Chevrel phase PuMo6Se8 (R-3), V_Se (q = 0) (3-fold site), 30-atom cell by DFT-PBEsol => density of electronic states g(E) within roughly 0.4 eV on either side of the Fermi level 0.783 states/eV per atom, spin polarization near EF 52.02 %, total spin magnetic moment of the cell 9.708 Bohr magnetons, largest on-site spin moment 4.961 Bohr magnetons
intermetallic Rh3CoNi3Al7 (P1), V_Ni (q = 0) (next to 8 Al, 2 Ni and 4 Rh), 28-atom cell by r2SCAN+rVV10 => density of electronic states g(E) within roughly 0.4 eV on either side of the Fermi level 0.337 states/eV per atom, spin polarization near EF 10.09 %, total spin magnetic moment of the cell 3.034 Bohr magnetons, largest on-site spin moment 1.202 Bohr magnetons